Within transition-state theory on rev-vdW-DF2//r2SCAN+rVV10, HfCl4 adsorbed on a full inhibitor layer of (dimethylamino)trimethylsilane (bound by SiMe3(NMe2) → SiC3H9* + C2H6N*; 1.2 per nm²), less one molecule per cell, on W(110) with a (2×1) array of threefold-coordinated O adatoms at a coverage of 0.5 ML (A = 1.70 nm² per cell) (remark: not checked against measurements; with estimated vibrations) is found to have a Arrhenius activation energy of molecular desorption (250 °C) of 1.73 eV, a log10 of the rate constant of molecular desorption in s⁻¹ (150 °C) of -3.3, a log10 of the rate constant of molecular desorption in s⁻¹ (250 °C) of 0.6 and a log10 of the rate constant of molecular desorption in s⁻¹ (350 °C) of 3.3.
Within r2SCAN+rVV10, Mo(CO)6 adsorbed on a full inhibitor layer of iodoethane (bound by EtI → C2H5* + I*; 1.7 per nm²) on pristine TiN(100) (A = 1.78 nm² per cell) (remark: not checked against measurements; its electronic state is in doubt) is found to have a molecular adsorption energy (negative if bound) of -1.40 eV.
Within transition-state theory on r2SCAN+rVV10, the reaction O-[C3H9Si]* + Mo(MeCp)(CO)2(NO) → O-Mo(CO)2(NO)* + [C3H9Si]MeCp (Mo(MeCp)(CO)2(NO) = dicarbonyl(methylcyclopentadienyl)(nitrosyl)molybdenum) at a full inhibitor layer of (dimethylamino)trimethylsilane (bound by SiMe3(NMe2) + H* → SiC3H9* + C2H7N; 2.8 per nm²), less one molecule per cell, on OH-terminated amorphous SiO2 (4.1 OH nm⁻²) (cell footprint 1.45 nm², gas pressure set to 10 Pa) (remark: not checked against measurements; a higher saddle may lie on the way; an unconfirmed saddle; one patch of a glass that a learned potential made; the slab has a lower form; with estimated vibrations) is found to have a log10 of the net rate per site in s⁻¹, ignoring competing reactions (150 °C) of -36.1, a log10 of the net rate per site in s⁻¹, ignoring competing reactions (250 °C) of -29.4 and a log10 of the net rate per site in s⁻¹, ignoring competing reactions (350 °C) of -24.9.
Within rev-vdW-DF2//r2SCAN+rVV10, the reaction Ru(tmm)(CO)3 → Ru(tmm)(CO)2* + CO* (Ru(tmm)(CO)3 = tricarbonyl(trimethylenemethane)ruthenium) at a full inhibitor layer of diethyl disulfide (bound by Et2S2 → 2 C2H5S*; 2.5 per nm²), less one molecule per cell, on clean ruthenium (0001) surface (A = 1.57 nm² per cell) (remark: not checked against measurements; the inhibitors move aside, over an unknown barrier) is found to have a reaction energy (from the separated reactants to the adsorbed products) of -3.13 eV.
Within transition-state theory on rev-vdW-DF2//r2SCAN+rVV10, the reaction [C3H4F3S]* + Hf(NMe2)4 → NMe2* + [C3H4F3S]Hf(NMe2)3 (Hf(NMe2)4 = tetrakis(dimethylamido)hafnium) at a full inhibitor layer of CF3C2H4SH (bound by CF3C2H4SH + OH* → C3H4SF3* + H2O; 3.3 per nm²) on OH-terminated amorphous HfO2 (6.7 OH nm⁻²) (cell footprint 1.19 nm², gas pressure set to 10 Pa) (remark: not checked against measurements; from a constrained structure, not a true saddle; one patch of a glass that a learned potential made; with estimated vibrations) is found to have a log10 of the net rate per site in s⁻¹, ignoring competing reactions (150 °C) of -23.7, a log10 of the net rate per site in s⁻¹, ignoring competing reactions (250 °C) of -20.7 and a log10 of the net rate per site in s⁻¹, ignoring competing reactions (350 °C) of -18.7.
Within RPBE//r2SCAN+rVV10, triisobutylaluminium adsorbed on clean copper (111) surface (A = 1.48 nm² per cell) (remark: not checked against measurements) is found to have a molecular adsorption energy (negative if bound) of 1.04 eV.